[rVV10] manganese disulphide (MnS₂) (No. 164), 2D form, 2 layers thick: net moment = 1.0 μB/atom
[HSEsol] perovskite VSmO₃: net moment = 1.4 μB/atom
[HSE06] CmAs(001) slab (No. 225), film 11.6 angstroms in thickness: net moment = 3.5 μB/atom
[r2SCAN] NiCo₃O₈ (No. 166): net moment = 0.2 μB/atom
[PBEsol] FeNi4Al (C2/m): net moment = 0.6 μB/atom
[PBEsol] VSiSb(100) slab (No. 129), film 5.3 angstroms in thickness: net moment = 0.3 μB/atom
[PBEsol+U] AmI2 (P21/c), (001) surface, 7.6 Å film: net moment = 2.3 μB/atom
[SOGGA] Bi₂NiO₆(001) slab (No. 136), film 19.5 angstroms in thickness: net moment = 0.1 μB/atom